rhombohedral LaTlS2 in R-3m, No. 166, temperature: 300, mass of: S, mass: 79.0 / Boltzmann equation in r2SCAN, with S's mass set to 79 / mean lattice thermal conductivity at 300 K by the Boltzmann equation in r2SCAN, with one element's mass changed 1.16 W/(m K) / lattice thermal conductivity in its best direction at 300 K by the Boltzmann equation in r2SCAN, with one element's mass changed 1.38 W/(m K) / lattice thermal conductivity in its worst direction at 300 K by the Boltzmann equation in r2SCAN, with one element's mass changed 0.71 W/(m K) / ratio of the best direction's lattice thermal conductivity to the worst's at 300 K by the Boltzmann equation in r2SCAN, with one element's mass changed 1.95 / mean lattice thermal conductivity with one isotope of each element at 300 K by the Boltzmann equation in r2SCAN, with one element's mass changed 1.16 W/(m K) / mean width of the phonons, as a share of their frequency, at 300 K by the Boltzmann equation in r2SCAN, with one element's mass changed 5.01 %
AlSe in R3m, temperature: 300, grain: 20, mass of: Al, mass: 171.7 / Boltzmann equation in r2SCAN+rVV10, with Al's mass set to 171.7 / mean lattice thermal conductivity at 300 K by the Boltzmann equation in r2SCAN, with one element's mass changed 14.70 W/(m K) / lattice thermal conductivity in its best direction at 300 K by the Boltzmann equation in r2SCAN, with one element's mass changed 21.33 W/(m K) / lattice thermal conductivity in its worst direction at 300 K by the Boltzmann equation in r2SCAN, with one element's mass changed 1.43 W/(m K) / ratio of the best direction's lattice thermal conductivity to the worst's at 300 K by the Boltzmann equation in r2SCAN, with one element's mass changed 14.90 / mean lattice thermal conductivity with one isotope of each element at 300 K by the Boltzmann equation in r2SCAN, with one element's mass changed 14.96 W/(m K) / mean width of the phonons, as a share of their frequency, at 300 K by the Boltzmann equation in r2SCAN, with one element's mass changed 0.48 %
orthorhombic ZrLu2O5 in Cmcm, No. 63, temperature: 300, mass of: Zr, mass: 175.0 / Boltzmann equation in r2SCAN, with Zr's mass set to 175 / mean lattice thermal conductivity at 300 K by the Boltzmann equation in r2SCAN, with one element's mass changed 11.49 W/(m K) / lattice thermal conductivity in its best direction at 300 K by the Boltzmann equation in r2SCAN, with one element's mass changed 13.87 W/(m K) / lattice thermal conductivity in its worst direction at 300 K by the Boltzmann equation in r2SCAN, with one element's mass changed 8.38 W/(m K) / ratio of the best direction's lattice thermal conductivity to the worst's at 300 K by the Boltzmann equation in r2SCAN, with one element's mass changed 1.65 / mean lattice thermal conductivity with one isotope of each element at 300 K by the Boltzmann equation in r2SCAN, with one element's mass changed 11.55 W/(m K) / mean width of the phonons, as a share of their frequency, at 300 K by the Boltzmann equation in r2SCAN, with one element's mass changed 1.64 %
tetragonal Sr3Ge2O7 in I4/mmm, No. 139, temperature: 300, mass of: Ge, mass: 47.9 / Boltzmann equation in r2SCAN, with Ge's mass set to 47.9 / mean lattice thermal conductivity at 300 K by the Boltzmann equation in r2SCAN, with one element's mass changed 8.20 W/(m K) / lattice thermal conductivity in its best direction at 300 K by the Boltzmann equation in r2SCAN, with one element's mass changed 9.61 W/(m K) / lattice thermal conductivity in its worst direction at 300 K by the Boltzmann equation in r2SCAN, with one element's mass changed 5.37 W/(m K) / ratio of the best direction's lattice thermal conductivity to the worst's at 300 K by the Boltzmann equation in r2SCAN, with one element's mass changed 1.79 / mean lattice thermal conductivity with one isotope of each element at 300 K by the Boltzmann equation in r2SCAN, with one element's mass changed 8.24 W/(m K) / mean width of the phonons, as a share of their frequency, at 300 K by the Boltzmann equation in r2SCAN, with one element's mass changed 2.42 %
CrAlMgO4 spinel in Imma, No. 74, temperature: 300, mass of: Cr, mass: 27.0 / Boltzmann equation in r2SCAN, with Cr's mass set to 27 (remark: without scattering by spins) / mean lattice thermal conductivity at 300 K by the Boltzmann equation in r2SCAN, with one element's mass changed 43.40 W/(m K) / lattice thermal conductivity in its best direction at 300 K by the Boltzmann equation in r2SCAN, with one element's mass changed 45.92 W/(m K) / lattice thermal conductivity in its worst direction at 300 K by the Boltzmann equation in r2SCAN, with one element's mass changed 39.96 W/(m K) / ratio of the best direction's lattice thermal conductivity to the worst's at 300 K by the Boltzmann equation in r2SCAN, with one element's mass changed 1.15 / mean lattice thermal conductivity with one isotope of each element at 300 K by the Boltzmann equation in r2SCAN, with one element's mass changed 44.14 W/(m K) / lattice thermal conductivity along a at 300 K by the Boltzmann equation in r2SCAN, with one element's mass changed 39.96 W/(m K)
tetragonal ZnBeSi2P4 in I-4, No. 82, temperature: 300, grain: 20, mass of: Zn, mass: 24.3 / Boltzmann equation in r2SCAN, with Zn's mass set to 24.3 / mean lattice thermal conductivity at 300 K by the Boltzmann equation in r2SCAN, with one element's mass changed 71.14 W/(m K) / lattice thermal conductivity in its best direction at 300 K by the Boltzmann equation in r2SCAN, with one element's mass changed 72.22 W/(m K) / lattice thermal conductivity in its worst direction at 300 K by the Boltzmann equation in r2SCAN, with one element's mass changed 70.60 W/(m K) / ratio of the best direction's lattice thermal conductivity to the worst's at 300 K by the Boltzmann equation in r2SCAN, with one element's mass changed 1.02 / mean lattice thermal conductivity with one isotope of each element at 300 K by the Boltzmann equation in r2SCAN, with one element's mass changed 73.14 W/(m K) / mean width of the phonons, as a share of their frequency, at 300 K by the Boltzmann equation in r2SCAN, with one element's mass changed 0.32 %
rhombohedral Pd2CsO3 in R-3m, No. 166, temperature: 300, grain: 20, mass of: Cs, mass: 23.0 / Boltzmann equation in r2SCAN, with Cs's mass set to 23 / mean lattice thermal conductivity at 300 K by the Boltzmann equation in r2SCAN, with one element's mass changed 11.62 W/(m K) / lattice thermal conductivity in its best direction at 300 K by the Boltzmann equation in r2SCAN, with one element's mass changed 15.85 W/(m K) / lattice thermal conductivity in its worst direction at 300 K by the Boltzmann equation in r2SCAN, with one element's mass changed 3.16 W/(m K) / ratio of the best direction's lattice thermal conductivity to the worst's at 300 K by the Boltzmann equation in r2SCAN, with one element's mass changed 5.02 / mean lattice thermal conductivity with one isotope of each element at 300 K by the Boltzmann equation in r2SCAN, with one element's mass changed 12.27 W/(m K) / mean width of the phonons, as a share of their frequency, at 300 K by the Boltzmann equation in r2SCAN, with one element's mass changed 1.08 %
Mg3HgTe4 in P-43m, temperature: 300, mass of: Hg, mass: 112.4 / Boltzmann equation in r2SCAN+rVV10, with Hg's mass set to 112.4 / mean lattice thermal conductivity at 300 K by the Boltzmann equation in r2SCAN, with one element's mass changed 3.15 W/(m K) / lattice thermal conductivity in its best direction at 300 K by the Boltzmann equation in r2SCAN, with one element's mass changed 3.15 W/(m K) / lattice thermal conductivity in its worst direction at 300 K by the Boltzmann equation in r2SCAN, with one element's mass changed 3.15 W/(m K) / ratio of the best direction's lattice thermal conductivity to the worst's at 300 K by the Boltzmann equation in r2SCAN, with one element's mass changed 1.00 / mean lattice thermal conductivity with one isotope of each element at 300 K by the Boltzmann equation in r2SCAN, with one element's mass changed 3.21 W/(m K) / mean width of the phonons, as a share of their frequency, at 300 K by the Boltzmann equation in r2SCAN, with one element's mass changed 1.84 %
PtSi3P2 in P1, temperature: 300, mass of: Pt, mass: 29.0 / Boltzmann equation in r2SCAN, with Pt's mass set to 29 / mean lattice thermal conductivity at 300 K by the Boltzmann equation in r2SCAN, with one element's mass changed 48.29 W/(m K) / lattice thermal conductivity in its best direction at 300 K by the Boltzmann equation in r2SCAN, with one element's mass changed 51.73 W/(m K) / lattice thermal conductivity in its worst direction at 300 K by the Boltzmann equation in r2SCAN, with one element's mass changed 45.34 W/(m K) / ratio of the best direction's lattice thermal conductivity to the worst's at 300 K by the Boltzmann equation in r2SCAN, with one element's mass changed 1.14 / mean lattice thermal conductivity with one isotope of each element at 300 K by the Boltzmann equation in r2SCAN, with one element's mass changed 49.13 W/(m K) / mean width of the phonons, as a share of their frequency, at 300 K by the Boltzmann equation in r2SCAN, with one element's mass changed 0.24 %
GaAlP2 in P-4m2, temperature: 300, mass of: Al, mass: 69.7 / Boltzmann equation in r2SCAN, with Al's mass set to 69.7 / mean lattice thermal conductivity at 300 K by the Boltzmann equation in r2SCAN, with one element's mass changed 104.90 W/(m K) / lattice thermal conductivity in its best direction at 300 K by the Boltzmann equation in r2SCAN, with one element's mass changed 104.99 W/(m K) / lattice thermal conductivity in its worst direction at 300 K by the Boltzmann equation in r2SCAN, with one element's mass changed 104.73 W/(m K) / ratio of the best direction's lattice thermal conductivity to the worst's at 300 K by the Boltzmann equation in r2SCAN, with one element's mass changed 1.00 / mean lattice thermal conductivity with one isotope of each element at 300 K by the Boltzmann equation in r2SCAN, with one element's mass changed 110.36 W/(m K) / mean width of the phonons, as a share of their frequency, at 300 K by the Boltzmann equation in r2SCAN, with one element's mass changed 0.62 %
Y3CrO6 in R-3, temperature: 300, grain: 20, mass of: Cr, mass: 101.1 / Boltzmann equation in r2SCAN, with Cr's mass set to 101.1 (remark: without scattering by spins) / mean lattice thermal conductivity at 300 K by the Boltzmann equation in r2SCAN, with one element's mass changed 13.85 W/(m K) / lattice thermal conductivity in its best direction at 300 K by the Boltzmann equation in r2SCAN, with one element's mass changed 14.76 W/(m K) / lattice thermal conductivity in its worst direction at 300 K by the Boltzmann equation in r2SCAN, with one element's mass changed 12.05 W/(m K) / ratio of the best direction's lattice thermal conductivity to the worst's at 300 K by the Boltzmann equation in r2SCAN, with one element's mass changed 1.22 / mean lattice thermal conductivity with one isotope of each element at 300 K by the Boltzmann equation in r2SCAN, with one element's mass changed 13.88 W/(m K) / lattice thermal conductivity along a at 300 K by the Boltzmann equation in r2SCAN, with one element's mass changed 14.76 W/(m K)
trigonal AlSiO3 in P-31m, No. 162, temperature: 300, mass of: Al, mass: 69.7 / Boltzmann equation in r2SCAN, with Al's mass set to 69.7 / mean lattice thermal conductivity at 300 K by the Boltzmann equation in r2SCAN, with one element's mass changed 53.85 W/(m K) / lattice thermal conductivity in its best direction at 300 K by the Boltzmann equation in r2SCAN, with one element's mass changed 64.00 W/(m K) / lattice thermal conductivity in its worst direction at 300 K by the Boltzmann equation in r2SCAN, with one element's mass changed 33.57 W/(m K) / ratio of the best direction's lattice thermal conductivity to the worst's at 300 K by the Boltzmann equation in r2SCAN, with one element's mass changed 1.91 / mean lattice thermal conductivity with one isotope of each element at 300 K by the Boltzmann equation in r2SCAN, with one element's mass changed 53.99 W/(m K) / mean width of the phonons, as a share of their frequency, at 300 K by the Boltzmann equation in r2SCAN, with one element's mass changed 0.70 %
cubic Hf3SiO8 in P-43m, No. 215, temperature: 300, mass of: Hf, mass: 91.2 / Boltzmann equation in r2SCAN, with Hf's mass set to 91.2 / mean lattice thermal conductivity at 300 K by the Boltzmann equation in r2SCAN, with one element's mass changed 6.33 W/(m K) / lattice thermal conductivity in its best direction at 300 K by the Boltzmann equation in r2SCAN, with one element's mass changed 6.33 W/(m K) / lattice thermal conductivity in its worst direction at 300 K by the Boltzmann equation in r2SCAN, with one element's mass changed 6.33 W/(m K) / ratio of the best direction's lattice thermal conductivity to the worst's at 300 K by the Boltzmann equation in r2SCAN, with one element's mass changed 1.00 / mean lattice thermal conductivity with one isotope of each element at 300 K by the Boltzmann equation in r2SCAN, with one element's mass changed 6.34 W/(m K) / mean width of the phonons, as a share of their frequency, at 300 K by the Boltzmann equation in r2SCAN, with one element's mass changed 2.00 %
trirutile MgSb2O6, temperature: 300, mass of: Sb, mass: 300.0 / Boltzmann equation in r2SCAN, with Sb's mass set to 300 / mean lattice thermal conductivity at 300 K by the Boltzmann equation in r2SCAN, with one element's mass changed 27.35 W/(m K) / lattice thermal conductivity in its best direction at 300 K by the Boltzmann equation in r2SCAN, with one element's mass changed 29.12 W/(m K) / lattice thermal conductivity in its worst direction at 300 K by the Boltzmann equation in r2SCAN, with one element's mass changed 26.46 W/(m K) / ratio of the best direction's lattice thermal conductivity to the worst's at 300 K by the Boltzmann equation in r2SCAN, with one element's mass changed 1.10 / mean lattice thermal conductivity with one isotope of each element at 300 K by the Boltzmann equation in r2SCAN, with one element's mass changed 27.92 W/(m K) / mean width of the phonons, as a share of their frequency, at 300 K by the Boltzmann equation in r2SCAN, with one element's mass changed 0.82 %
Al8SbAs7 in F-43m, temperature: 300, mass of: Sb, mass: 74.9 / Boltzmann equation in r2SCAN, with Sb's mass set to 74.9 / mean lattice thermal conductivity at 300 K by the Boltzmann equation in r2SCAN, with one element's mass changed 70.91 W/(m K) / lattice thermal conductivity in its best direction at 300 K by the Boltzmann equation in r2SCAN, with one element's mass changed 70.91 W/(m K) / lattice thermal conductivity in its worst direction at 300 K by the Boltzmann equation in r2SCAN, with one element's mass changed 70.91 W/(m K) / ratio of the best direction's lattice thermal conductivity to the worst's at 300 K by the Boltzmann equation in r2SCAN, with one element's mass changed 1.00 / mean lattice thermal conductivity with one isotope of each element at 300 K by the Boltzmann equation in r2SCAN, with one element's mass changed 71.24 W/(m K) / mean width of the phonons, as a share of their frequency, at 300 K by the Boltzmann equation in r2SCAN, with one element's mass changed 0.29 %
tetragonal FeSrO4 in I41/a, No. 88, temperature: 300, mass of: Fe, mass: 101.1 / Boltzmann equation in r2SCAN, with Fe's mass set to 101.1 (remark: without scattering by spins) / mean lattice thermal conductivity at 300 K by the Boltzmann equation in r2SCAN, with one element's mass changed 1.89 W/(m K) / lattice thermal conductivity in its best direction at 300 K by the Boltzmann equation in r2SCAN, with one element's mass changed 2.17 W/(m K) / lattice thermal conductivity in its worst direction at 300 K by the Boltzmann equation in r2SCAN, with one element's mass changed 1.32 W/(m K) / ratio of the best direction's lattice thermal conductivity to the worst's at 300 K by the Boltzmann equation in r2SCAN, with one element's mass changed 1.64 / mean lattice thermal conductivity with one isotope of each element at 300 K by the Boltzmann equation in r2SCAN, with one element's mass changed 1.89 W/(m K) / lattice thermal conductivity along a at 300 K by the Boltzmann equation in r2SCAN, with one element's mass changed 2.17 W/(m K)